{"formula": "NaLiAl3SbTe4", "sg": "P1", "xc": "HSE06", "HSE06 IIR of the most intense line [km/mol per formula unit]": 477, "volume-normalized sum of all IR mode intensities calculated with HSE06 [km/mol per Å³]": 9.62, "fraction of the total IR intensity in the strongest line (HSE06) [%]": 16, "highest Γ-point phonon frequency without LO–TO splitting (HSE06) [cm-1]": 338}